Computed values

Task: estimate the r²SCAN result for Mg4CuGa in I422 (at p = 2 GPa).
Answer: average volume per atom 18.2 Å³/atom

Q: What does r²SCAN give for Co2Cu3In5 in P3m1 (at p = 8 GPa)?
A: The volume change is -8.749 %.